| crystal | symmetry | system | functional | remark | result |
|---|---|---|---|---|---|
| Ta (tantalum) | Im3̄m | interstitial Cu diffusion | PBEsol on r²SCAN geometries | not checked against measurements | transition-state solution energy of Cu, highest saddle, vs. elemental bulk Cu 3.81 eV |
| WSi₂ (tungsten disilicide) | I4/mmm | interstitial Ag diffusion | PBEsol on r²SCAN geometries | not checked against measurements; may not be converged with the cell's size | transition-state solution energy of Ag, highest saddle, vs. elemental bulk Ag 9.70 eV |
| Zr (zirconium) | P6₃/mmc | interstitial Ni diffusion | r2SCAN | not checked against measurements | transition-state solution energy of Ni, highest saddle, vs. elemental bulk Ni 1.04 eV |
| MoSi₂ (molybdenum disilicide) | I4/mmm | interstitial Ag diffusion | r2SCAN | not checked against measurements; may not be converged with the cell's size | transition-state solution energy of Ag, highest saddle, vs. elemental bulk Ag 9.22 eV |